| Compound | Symmetry | System | Method | Result |
|---|---|---|---|---|
| ordered Cd₀.₇₅Hg₀.₂₅Te | No. 42 | -0.75% uniaxial strain along [110] | DFT-r2SCAN | direction-averaged hole mass m_h (harmonic mean) 0.154 m0 |
| Mg2ZnGeO4 | C2/m | - | DFT (LDA) | direction-averaged hole mass m_h (harmonic mean) 1.589 m0 |
| Mg₅HgS₄Se₂ | No. 156 | -4.5% biaxial strain in the (11-20) plane, other dimensions held | LAK | direction-averaged hole mass m_h (harmonic mean) 0.580 m0; median optical excitation energy 7.500 eV |
| C8H6BrN3O2 | P-1 | -1.2% biaxial strain in the (001) plane | rVV10 | direction-averaged hole mass m_h (harmonic mean) 2.500 m0; total energy per atom referenced to zero strain 0.377 meV/atom; average in-plane stress (tensile positive) -0.516 GPa |